3C-silicon carbide, (110) surface plane, slab thickness 9.3 Å, H-passivated / PBE+D3 / ionization potential (IP) 5.1 eV
rhombohedral germanium telluride, (11-20) surface plane, 4.2 Å thick / PET-MAD-S 1.6 (machine-learned potential) / surface energy 0.2 J m-2